First-principles data

Mg4CdZnS6 (P2/m)
functional: optB86b-vdW
electron effective mass: 0.31 electron masses